According to HSE06, the Si–Ti complex (Si$_{C}$–Ti$_{Si}$) in 4H-SiC (P6$_{3}$mc) (energetically preferred configuration in each charge state) (remark: not checked against measurements) has a (0/-1) charge transition level above the VBM at -1.5% hydrostatic volume change of 2.958 eV, a (0/-1) charge transition level above the VBM at +1.5% hydrostatic volume change of 2.896 eV, a (0/-1) charge transition level above the VBM at -2% biaxial strain in the (001) plane of 2.868 eV, a (0/-1) charge transition level above the VBM at +2% biaxial strain in the (001) plane of 2.787 eV, a (0/-1) charge transition level above the VBM at -1% strain under uniaxial stress along [100], most favorable defect orientation of 2.853 eV and a (0/-1) charge transition level above the VBM at +1% strain under uniaxial stress along [100], most favorable defect orientation of 2.871 eV.
At the HSE06 level, Sb on Si's site next to interstitial C in diamond cubic Si (Fd-3m) (in its lowest form at each charge) shows a (0/-1) charge transition level above the VBM at -1.5% hydrostatic volume change of 1.017 eV, a (0/-1) charge transition level above the VBM at +1.5% hydrostatic volume change of 1.059 eV, a defect level (0/-1) above E$_{v}$ with -2% biaxial strain in the (001) plane, in the energetically preferred orientation of 0.886 eV, a (0/-1) charge transition level above the VBM at -1% strain under uniaxial stress along [110], most favorable defect orientation of 0.957 eV and a (0/-1) charge transition level above the VBM at +1% strain under uniaxial stress along [110], most favorable defect orientation of 1.007 eV.
According to HSE06, the Al–F complex (Al$_{Ge}$–F$_{i}$) in diamond-cubic Ge (energetically preferred configuration in each charge state) has a (0/-2) charge transition level above the VBM at -1.5% hydrostatic volume change of 0.569 eV, a (0/-2) charge transition level above the VBM at +1.5% hydrostatic volume change of 0.619 eV, a (0/-2) charge transition level above the VBM at -1% strain under uniaxial stress along [110], most favorable defect orientation of 0.521 eV and a (0/-2) charge transition level above the VBM at +1% strain under uniaxial stress along [110], most favorable defect orientation of 0.566 eV.
According to HSE06, Mg on Al's site next to Si on Al's site in θ-Al2O3 (C2/m) (in its lowest form at each charge) (remark: the supercell may bias an open shell's anisotropy; not checked against measurements) has a (+1/0) charge transition level above the VBM at -1.5% hydrostatic volume change of 0.149 eV, a (+1/0) charge transition level above the VBM at +1.5% hydrostatic volume change of 0.192 eV, a (+1/0) charge transition level above the VBM at -2% biaxial strain in the (001) plane of 0.147 eV, a (+1/0) charge transition level above the VBM at +2% biaxial strain in the (001) plane of 0.197 eV, an ε(+1/0) − E$_{VBM}$ under [100] uniaxial stress at -1% strain of 0.167 eV and an ε(+1/0) − E$_{VBM}$ under [100] uniaxial stress at +1% strain of 0.173 eV.